Within r2SCAN, Na4WO5 (space group I4) is found to have a ΔHf of -2.17 eV/atom.
Within PBE, cubic Al₈CoBa (space group Fm3̄m, #225) is found to have a ΔHf of -0.22 eV/atom.
rhombohedral CrNa₄Se₂Br₃ (space group R3̄m, #166) was studied in r²SCAN+rVV10, where its ΔHf equals -1.49 eV/atom.
Within r²SCAN+rVV10, orthorhombic CrCs₂As₂ (space group Ibam, #72) is found to have a ΔHf of -0.49 eV/atom.